Computed values

| Compound | Space group | System | Method | Remark | Result |
|---|---|---|---|---|---|
| zinc oxide ZnO | - | Sb-for-Zn substitution, charge +2, spin 1/2, about C3v symmetry, nucleus: O with 1 Sb at 1.99 Å and 3 Zn at 2.08 to 2.10 Å, 1.99 Å from the atom with the most spin, mean of 3 alike | HSE06 | this charge is never the stable one | ¹⁷O principal hyperfine coupling constant (smallest in magnitude) -104 MHz; intermediate-magnitude principal value of the ¹⁷O hyperfine tensor -105 MHz; ¹⁷O principal hyperfine coupling constant (largest in magnitude) -180 MHz; core-polarisation term of the isotropic ¹⁷O HFCC 18.4 MHz |
| diamond cubic Si | Fd-3m | Ir on Si's site, charge 0, spin 1/2, about C3v symmetry, nucleus: Si with 4 Si at 2.35 to 2.36 Å, 5.86 Å from the atom with the most spin, mean of 3 alike | HSE06 | - | integrated spin magnetization in the atom's Voronoi volume 0.023 electrons; s-orbital spin population in the atom's PAW sphere 0.002 electrons; site-projected net spin of p character (PAW sphere) 0.009 electrons; integrated d spin density inside the atomic PAW sphere 0.001 electrons |
| gas-phase reaction CoCl2 + NH3 → CoCl(NH2) + HCl | - | - | CCSD(T)//PBE0-D3(BJ) | not checked against measurements; a large T1 diagnostic | ΔH_rxn at 298 K 101.4 kJ/mol |
| gaseous NF | - | name: nitrogen monofluoride | CCSD(T)//ωB97X-D3(BJ) | not checked against measurements | ionisation energy (vertical) 12.57 eV; first adiabatic ionization energy 12.20 eV; AEA 0.20 eV; vertical photodetachment energy of the anion 0.52 eV |
| Ge-substituted Pca2₁ Hf0.5Zr0.5O2, 3.12% of cation sites | - | no applied stress, one quasirandom Zr16Hf15GeO64 supercell, single-domain homogeneous reversal by way of the T phase (P4_2/nmc) | r2SCAN+rVV10 | - | mean anion–cation relative displacement 0.533 Å; effective charge per anion over the polarization reversal path -1.95 e |
| non-crystalline In–Ga–Zn oxide with [In]:[Ga]:[Zn] = 5:1:6 | - | H atom (of a hydroxyl; nearest O at 0.990 and 1.61 Å; its O has Zn at 2.01 Å (which has 4 O), In at 2.17 Å (5 O), Zn at 2.32 Å (5 O)) at interstitial H (charge +1; as a hydroxyl; nearest metals Zn at 2.4 Å, Zn at 2.4 Å, In at 2.5 Å, Zn at 2.8 Å and In at 2.9 Å) | HSE06 on r2SCAN geometries | such values missed their lab check, which had only other elements; a learned potential made the glass | C_Q (e²qQ/h) of ²H 0.214 MHz; quadrupole asymmetry parameter η 0.07 |
| non-crystalline In–Ga–Zn oxide with [In]:[Ga]:[Zn] = 4:1:1 | - | 12 Zn atoms, quenched sample no. 2, free of defects | r2SCAN | not checked against measurements; a learned potential made the glass | site-averaged Zn 1s binding energy shift ΔE_B neglecting final-state effects for the 6 atoms with a first coordination shell of 4 O, relative to the overall Zn average -0.02 eV; site-averaged Zn 1s binding energy shift ΔE_B neglecting final-state effects for the 3 atoms with a first coordination shell of 5 O, relative to the overall Zn average -0.18 eV |
| *CH3C(C)C(C)CH3 → *CH3C(C)C(C)CH2 + *H over Ru(0001) | - | - | r2SCAN+rVV10//rev-vdW-DF2 | the same calculation in rev-vdW-DF2 missed its lab check | activation energy (E_a) relative to the adsorbed reactant state 0.73 eV |
| interstitial H in amorphous In-Ga-Zn oxide (In:Ga:Zn = 3:1:2) | - | Fermi level at the conduction band minimum, against ½H2 | DD-PBE0 | a learned potential made the glass; not checked against measurements | standard deviation over samples of the formation energy at the most stable site, charge +1 0.13 eV; standard deviation among samples of the energy of formation at the energetically most favourable site for charge -1, considering only hydridic H at charge -1 0.19 eV |
| a-InGaZnO4 (cooling rate 3 K/ps) | - | In atom (bonded to 6 O; 3.98 Å from the defect) at an O vacancy (charge +2; the missing O was bonded to 1 In, 2 Ga and 1 Zn; nearest metals In at 2.2 Å, Zn at 2.4 Å, Ga at 2.5 Å, Ga at 2.8 Å and In at 3.1 Å) | r2SCAN | not checked against measurements; a learned potential made the glass; without the cell's charged background, about 0.2 eV higher per unit of positive charge; with the core hole its sign may differ | initial-state ΔBE(In 1s) vs. the In mean in the defect-free film -0.41 eV; In 1s binding energy shift without final-state effects, relative to the same atom in the absence of the defect 0.09 eV |
| θ-Al2O3 | C2/m | interstitial H, charge 0, spin 1/2, about Cs symmetry, nucleus: Al with 4 O at 1.76 to 1.82 Å and 1 H at 1.98 Å, 1.98 Å from the atom with the most spin, mean of 2 alike | HSE06 | this charge is never the stable one; the isotropic part lacks core polarization | isotropic ²⁷Al HFCC 1.31 MHz; ²⁷Al anisotropic hyperfine constant b (A∥ = a + 2b) 6.78 MHz |
| gaseous TiCl⁺ | - | triplet, cation of: titanium monochloride | ωB97M-V//ωB97X-D3(BJ) | the singlet is spin-contaminated, so the true gap is probably about twice this | electronic energy of the singlet state with respect to the triplet state 0.43 eV |
| 4H-SiC | - | Rh-for-Si substitution, Si_h site, net magnetic moment 0 μB when the charge is +1 and 1 μB when it is 0 | DD-r2SCAN | - | E(+1/0) - E_VBM 1.70 eV; E_CBM - E(+1/0) 1.81 eV |
| non-crystalline In–Ga–Zn oxide with [In]:[Ga]:[Zn] = 1:1:2 | - | Zn atom (bonded to 4 O; 3.85 Å from the defect) at an O vacancy holding two H (charge 0; as two H on metals; the missing O was bonded to 2 In and 2 Zn; nearest metals Zn at 2.1 Å, Zn at 2.2 Å, In at 2.2 Å, In at 2.5 Å and Zn at 3.5 Å) | HSE06 on r2SCAN geometries | such values missed their lab check; a learned potential made the glass | QCC C_Q for Zn-67 19.3 MHz |
| gas-phase ion-pair formation e⁻ + MoCpF → MoCp⁺ + F⁻ + e⁻ | - | - | r2SCAN-D4//ωB97X-D3(BJ) | not checked against measurements | minimum energy thermochemically required for the reaction at 0 K 9.12 eV |
| the reaction Mo(NH3)F2* → Mo(NH2)F2* + H* on Mo/N-terminated β-Mo2N(001) | - | - | rev-vdW-DF2 | this method missed its lab check | activation energy (E_a) relative to the adsorbed reactant state 0.95 eV |